Computed values

According to r2SCAN+rVV10, BaPt4Bi12 (#204) has a L* of 82, a color coordinate a* of 1, a CIE b* of 3 and a C* value in CIELAB color space of 3.
At the DFT-r2SCAN level, MnAsS (#31) shows a G of 36.6 GPa, a Young modulus of 92.3 GPa, a Poisson ratio (ν) of 0.26, a crystallographic density Dx of 4.77 g/cm3, a bulk modulus (K) of 62.6 GPa and a universal elastic anisotropy (AU) of 0.25.
According to DFT-r2SCAN, Ba2PuO5 (#15) has a ΔE to next VB (same spin) of 0.10 eV.
At the DFT-r2SCAN level, NaMg2V3O10 (#2) shows an elastic constant C11 of 142 GPa, an elastic constant C12 of 47.3 GPa, an elastic constant C13 of 49.3 GPa, an elastic constant C22 of 160 GPa, an elastic constant C23 of 41.8 GPa and an elastic constant C33 of 134 GPa.
According to DFT-r2SCAN, YPdSi3 (#107) has a bare Drude plasma energy of 5.29 eV, a lowest bare plasma energy over all polarisations of 3.50 eV, a position of the lowest plasmon resonance of 16.73 eV, a percentage of solar radiation absorbed by an opaque slab of 39 %, a daylight transmittance of a 10 nm film of 18 % and a hyperbolic spectral bandwidth Δ(ħω) of 0.00 eV.
At the r2SCAN+rVV10 level, Sr2InBi4 (#115) shows an enthalpy of formation of -0.57 eV/atom.
At the r2SCAN+rVV10 level, C20H20N2NiO10 (#2) shows an electron band mass of 5.90 mₑ.
At the DFT-r2SCAN level, Zr3Zn11 (Immm) shows a N(EF) of 0.47 per eV per atom.
According to r2SCAN+U, perovskite DyNiO3 (#62) has a magnetic moment at the nickel sites with 4f moments omitted of 1.15 μB.
At the r2SCAN shifted to the HSE06 gap level, Fr2PuO4 (#139) shows a n(E ⊥ c) at 589 nm of 2.13 and a refractive index at 589 nm for light polarized along c of 2.07.
According to r2SCAN+rVV10, C12H12HgI2N2 (#2) has an effective electron mass along a direction 7° from [010] of 3.6 mₑ and an effective mass of electrons at an angle of 7° to the normal of the (100) plane of 6.9 mₑ.
At the DFT-r2SCAN level, Sr2RuTaO6 (#12) shows a N(EF) of 0.27 per eV per atom.